Calculated properties

- CuGeF6 in P-1, (001) plane strained biaxially by -1.5%, remaining dimensions unchanged: r2SCAN+rVV10 net magnetic moment μ 0.1 μ_B/atom
- NaCuAsO4 in I-4: r²SCAN net magnetic moment μ 0.1 μ_B/atom
- AgNi2Ga in P4/mmm, constrained to the PdNi2Ga lattice: HISS (remark: doubtful: it relaxed to a cell whose proportions differ from the given one's by over 8%) net magnetic moment μ 0.2 μ_B/atom
- NiSiO3 in R-3, constrained to the NiGeO3 lattice: HSEsol net magnetic moment μ 0.4 μ_B/atom
- L21 MnFe2Si, +1.5% strain along the [001] axis, no transverse cell relaxation: HSE06 net magnetic moment μ 2.2 μ_B/atom; vs experiment: unstrained MnFe2Si (L21, Fm-3m): saturation moment per atom 0.44 μB (spontaneous magnetisation at 4.2 or 5 K)
- Hf2Mn3Fe in R-3m, +2% uniaxial strain along [0001], other dimensions held: GGA-PBEsol net magnetic moment μ 0.5 μ_B/atom
- CuNiGe3O8 in Cm, biaxial ε∥ = -0.75%, (100) plane: r2SCAN+rVV10 net magnetic moment μ 0.2 μ_B/atom
- Mn2FeIn in F-43m: LDA (remark: not the ground state) net magnetic moment μ 2.0 μ_B/atom